Co atom inserted into amorphous Si₃N₄, E_F − E_VBM = E_g/2 by PBEsol on r2SCAN geometries (remark: not checked against measurements; a learned potential made the glass; the guest binds to a flaw of the glass in some cells; this method may prefer other sites) -> equilibrium charge state 0.00 e
additional Ca atom dissolved in a-SiC:H (42% H), E_F − E_VBM = E_g/2 by DD-PBE0 on r2SCAN geometries (remark: not checked against measurements; the glass is a bond-switching model; no lower charge was tried) -> equilibrium charge state 0.00 e
an extra Rb atom in organosilicate glass (SiCOH) with two methyl groups to three Si, Fermi level at mid-gap by HSE06 on r2SCAN geometries (remark: not checked against measurements; the glass is a bond-switching model) -> equilibrium charge state 1 e
added Li atom in a-SiCN:H (H content 21 at.%), E_F − E_VBM = E_g/2 by r2SCAN+rVV10 on r2SCAN geometries (remark: not checked against measurements; the glass is a bond-switching model; no lower charge was tried; the guest binds to a flaw of the glass in some cells; charge or spin leaves the guest in some cells) -> equilibrium charge state 0.00 e
an extra Ca atom in amorphous Ta2O5, Fermi level at mid-gap by HSE06 on r2SCAN geometries (remark: not checked against measurements; a learned potential made the glass) -> equilibrium charge state 2 e
Mg atom inserted into amorphous LaAlO₃, E_F − E_VBM = E_g/2 by r2SCAN+rVV10 on r2SCAN geometries (remark: not checked against measurements; a learned potential made the glass) -> equilibrium charge state 2 e
cubic Si [Fd-3m, #227], Fe dopant at an Si lattice site, 1/2⟨110⟩{001} Lomer edge dislocation,, Burgers vector 1/2⟨110⟩, line along ⟨110⟩, glide plane (001), core structure: 5/7 ring, one defect per 15.4 Å of line by HSE06 on r2SCAN geometries (remark: not checked against measurements; the crystal between the cell's cores is strongly sheared) -> equilibrium charge state q at the dislocation core for E_F = E_VBM + E_g/2 -1 e, lowest-formation-energy charge state in the bulk crystal, E_F at midgap -1 e, 0/-1 charge-state transition energy at the dislocation core, referenced to the bulk valence band edge 0.41 eV, -1/-2 charge-state transition energy at the dislocation core, referenced to the bulk valence band edge 0.74 eV, bulk defect level (+1/0) above E_v 0.11 eV, bulk defect level (0/-1) above E_v 0.40 eV
SiC [P63mc], Ga on Si's site at the Si core of the basal 30° Shockley partial, 4H polytype, Burgers vector 1/3⟨1-100⟩, line along ⟨11-20⟩, glide plane (0001), core structure: glide set, with its core atoms paired along the line, one defect per 12.3 Å of line by HSE06 on r2SCAN geometries (remark: not checked against measurements) -> equilibrium charge state q at the dislocation core for E_F = E_VBM + E_g/2 -1 e, lowest-formation-energy charge state in the bulk crystal, E_F at midgap -1 e, +1/-1 charge-state transition energy at the dislocation core, referenced to the bulk valence band edge 1.48 eV, bulk defect level (0/-1) above E_v 0.17 eV